Simulation summary

At the DFT (LDA) level, ordered ZnS0.5Se0.5 (11-20) (R3m) (7.8 Å thick) (remark: doubtful: it includes the strain energy of another functional's geometry) shows a surface energy γ of 0.55 J/m2.
At the PET-OMat-S (machine-learned potential) level, a neutral interstitial carbon atom (C_i) in Co2PtNi (Pmmm) (32-atom simulation cell, with respect to the elemental phases) shows a formation energy of 1.27 eV.
At the SCAN level, Li2AgSb (Cmcm) (remark: doubtful) shows a reciprocal of the direction-averaged inverse hole effective mass of 0.210 m_e.
According to DFT-PBEsol, a neutral Mo vacancy in TiMoN2 (P63/mmc) (32-atom cell, from the pure elements) has a formation energy of 3.20 eV.